First-principles data

Task: estimate the rev-vdW-DF2 result for the reaction Ru(CH2CHCHCH2)* → Ru* + CH2CHCHCH2* on Ru(0001).
Answer: length of the breaking Ru-C bond in the transition state 2.27 Å, magnitude of the imaginary frequency at the transition state in the rigid-slab approximation 123 1/cm, Bader charge on the adsorbate in the transition state (net) -0.43 e and ZPE(TS) − ZPE(reactant state) -0.04 eV

Q: What does rev-vdW-DF2 give for the reaction Ru(acac)2(CO)2* → Ru(acac)(CO)2* + acac* on Al-terminated RuAl(100) (acac: acetylacetonate)?
A: The length of the breaking Ru-C bond in the transition state is 3.20 Å, the magnitude of the imaginary frequency at the transition state in the rigid-slab approximation is 38 1/cm, the Bader charge on the adsorbate in the transition state (net) is -3.42 e and the ZPE(TS) − ZPE(reactant state) is -0.06 eV.